Computed values

Within AM05, Sr$_4$Pb$_4$S$_4$TeSe$_3$ (space group No. 160) (remark: doubtful: it includes the strain energy of another functional's geometry) is found to have an energy of mixing ΔE$_{mix}$ (reference states: SrPbSSe and SrPbSTe, both in space group R3m) of 9.162 meV atom⁻¹.